With MGGAC, we obtain for the (11-20) surface of RbGeO6I [P312] (7.6 Å film) an ionisation energy of 6.74 eV.
With DFT-LDA, we obtain for the IrNaK2H6(110) surface [Fm-3m] (t_film = 8.5 Å) an ionisation energy of 4.44 eV.
With r²SCAN+D3(BJ), we obtain for the TiSr2O3F2(100) surface [P4/nmm] (t_film = 9.4 Å) an ionisation energy of 5.54 eV.
Calculations on the (001) surface of BaMgS2 [Pnma] (13.8 Å film) with HSE (remark: doubtful: the cell's symmetry or starting geometry may have kept it from a lower structure) yield an ionisation energy of 6.29 eV.
Calculations on the GaAg2BO4(100) surface [I-4] (t_film = 9.7 Å) with HSE yield an ionisation energy of 6.00 eV.
Calculations on a sheet of Bi2SbGaTe6 with GGA-PBEsol yield an ionisation energy of 5.02 eV.
Calculations on the CdK2GeSe4(100) surface [I-42m] (t_film = 7.9 Å) with GGA-PBEsol yield an ionisation energy of 5.78 eV.
Calculations on a sheet of Cr2Ta2O11 [R-3m] (1L nanosheet) with TM yield an ionisation energy of 8.35 eV.
Calculations on the Ga2CuAsTe2(100) surface [I-4m2] (t_film = 8.3 Å) with HSE12s yield an ionisation energy of 4.55 eV.
With HSE, we obtain for the TaCa2Na3O6(001) surface [Fddd] (t_film = 9.8 Å) an ionisation energy of 4.63 eV.
Calculations on the TlCl(001) surface [Fm-3m] (t_film = 19.0 Å) with DFT-LDA yield an ionisation energy of 5.76 eV.
With r²SCAN+D3(BJ), we obtain for a sheet of InSbSe [Pm] (1L nanosheet) (remark: doubtful) an ionisation energy of 5.42 eV.